First-principles data

1. C4H6N2Te2Ge (space group Pmmn), at 2 GPa: CAM-B3LYP+SOC calculated VBM–CBM gap 5.70 eV
2. Li5IrO4 (space group C2/m, no. 12): DFT (PBEsol) calculated VBM–CBM gap 0.00 eV